Simulation summary

## C<sub>6</sub>HfNbSi<sub>4</sub> (space group Cm)
DFT-PBEsol results
reflectance at 589 nm: 33.68 %
refractive index at 589 nm: 3.676
extinction coefficient at 589 nm: 0.554
refractive index at 193 nm: 2.217
extinction coefficient at 193 nm: 1.663

## S<sub>2</sub>Se<sub>5</sub>Sn<sub>4</sub>Te (space group P3m1)
rev-vdW-DF2 results
reflectance at 589 nm: 40.53 %
refractive index at 589 nm: 3.528
extinction coefficient at 589 nm: 1.797
refractive index at 193 nm: 1.132
extinction coefficient at 193 nm: 2.283

## Al<sub>4</sub>InN<sub>2</sub>P<sub>3</sub> (space group I-4m2)
DFT-PBEsol results
reflectance at 589 nm: 28.68 %
refractive index at 589 nm: 3.271
extinction coefficient at 589 nm: 0.324
refractive index at 193 nm: 1.989
extinction coefficient at 193 nm: 2.471

## O<sub>2</sub>Pb<sub>8</sub>S<sub>3</sub>SeTe<sub>2</sub> (space group Pmm2)
DFT-PBEsol results
reflectance at 589 nm: 48.55 %
refractive index at 589 nm: 4.581
refractive index at 193 nm: 0.946
extinction coefficient at 193 nm: 1.828